{"formula": "AsSbS₃", "sg": "C2/m, No. 12", "xc": "r²SCAN+D3(BJ)", "lattice constant a [Å]": 13.94, "lattice constant b [Å]": 3.652, "lattice constant c [Å]": 9.402}
{"formula": "HFeSe₂", "sg": "Pnnm, No. 58", "case": "Mg_Fe, with 12.5% magnesium and +0.8% equibiaxial strain parallel to (001) in the ordered crystal's frame", "xc": "DFT-PBEsol", "lattice constant a [Å]": 5.243, "lattice constant b [Å]": 5.842, "lattice constant c [Å]": 3.670, "mean distance from the doped site to its 6 nearest neighbours [Å]": 2.549, "change in volume per atom [%]": 2.082}
{"formula": "KRbAu₂", "sg": "Fm3̄m, No. 225", "case": "Ba_Rb, dopant: Ba, 25%", "xc": "DFT-r2SCAN", "lattice constant a [Å]": 8.012, "mean distance from the doped site to its 8 nearest neighbours [Å]": 3.315, "change in volume per atom [%]": -0.905}
{"formula": "ScGaAl₂N₄", "sg": "Pmm2, No. 25", "xc": "DFT-PBEsol", "lattice constant a [Å]": 4.257, "lattice constant b [Å]": 4.259, "lattice constant c [Å]": 8.313}
{"formula": "HfCl₄", "sg": "P1̄, No. 2", "case": "S_Cl (2-fold site), 1-in-24 replacement", "xc": "PBE+D3(BJ)", "lattice constant a [Å]": 6.189, "lattice constant b [Å]": 6.333, "lattice constant c [Å]": 7.336, "mean distance from the doped site to its 2 nearest neighbours [Å]": 2.575, "change in volume per atom [%]": -0.340}
{"formula": "rutile-type IrO₂", "case": "N_O, 1-in-16 replacement", "xc": "DFT-r2SCAN", "lattice constant a [Å]": 4.510, "lattice constant c [Å]": 3.174, "mean distance from the doped site to its 3 nearest neighbours [Å]": 1.927, "change in volume per atom [%]": -0.006}
{"formula": "WMoS₂Te₂", "sg": "P3m1, No. 156", "case": "As_Te (next to 3 W), 1-in-8 replacement", "xc": "PBE+D3(BJ)", "lattice constant a [Å]": 3.312, "lattice constant c [Å]": 12.60, "mean distance from the doped site to its 3 nearest neighbours [Å]": 2.569, "change in volume per atom [%]": -1.398}
{"formula": "TlGaSSe", "sg": "P3m1", "xc": "PBE+D3(BJ)", "lattice constant a [Å]": 3.875, "lattice constant c [Å]": 15.95}
{"formula": "wurtzite GaP", "case": "Cd_Ga, dopant: Cd, 12.5%", "xc": "DFT-PBEsol", "lattice constant a [Å]": 3.847, "lattice constant c [Å]": 6.405, "mean distance from the doped site to its 4 nearest neighbours [Å]": 2.477, "change in volume per atom [%]": 2.416}
{"formula": "Hf₂TiSe₆", "sg": "C2/m, No. 12", "xc": "r²SCAN+D3(BJ)", "lattice constant a [Å]": 13.85, "lattice constant b [Å]": 3.685, "lattice constant c [Å]": 8.857}
{"formula": "RuNiGeSi", "sg": "P2₁, No. 4", "xc": "DFT-PBEsol", "lattice constant a [Å]": 4.628, "lattice constant b [Å]": 4.722, "lattice constant c [Å]": 4.634, "density [g/cm³]": 8.544, "mean distance to the nearest neighbour [Å]": 2.382, "β of the conventional cell [°]": 90.48}
{"formula": "MnFe₂Ni₅", "sg": "Cmmm, No. 65", "case": "Al_Fe (site 1 of 2), dopant: Al, 25%", "xc": "DFT-PBEsol", "lattice constant a [Å]": 4.976, "lattice constant b [Å]": 6.963, "lattice constant c [Å]": 5.022, "mean distance from the doped site to its 12 nearest neighbours [Å]": 2.497, "change in volume per atom [%]": 0.703}
{"formula": "InGaSb₂", "sg": "C2, No. 5", "xc": "DFT-PBEsol", "lattice constant a [Å]": 6.313, "lattice constant b [Å]": 6.286, "lattice constant c [Å]": 6.356, "density [g/cm³]": 5.636, "mean distance to the nearest neighbour [Å]": 2.706, "mean distance from Ga to its 4 nearest neighbours [Å]": 2.674}
{"formula": "W₂MoSi₆", "sg": "Fmmm, No. 69", "xc": "DFT-PBE", "lattice constant a [Å]": 4.562, "lattice constant b [Å]": 7.869, "lattice constant c [Å]": 13.68}
{"formula": "Nb₂CP", "sg": "P6₃/mmc, No. 194", "xc": "DFT-r2SCAN", "lattice constant a [Å]": 3.305, "lattice constant c [Å]": 11.54, "density [g/cm³]": 6.962, "mean distance to the nearest neighbour [Å]": 2.315, "shortest distance between two atoms [Å]": 2.227, "experiment": "a = 3.28, c = 11.5 Å, density = 7.09 g/cm³ (theoretical density from lattice parameters)"}
{"formula": "Zr₃Ti₂Si₃", "sg": "P6₃/mcm, No. 193", "case": "Hf_Zr, 1-in-12 replacement", "xc": "DFT-PBE", "lattice constant a [Å]": 7.801, "lattice constant c [Å]": 5.329, "mean distance from the doped site to its 15 nearest neighbours [Å]": 3.130, "change in volume per atom [%]": -0.227}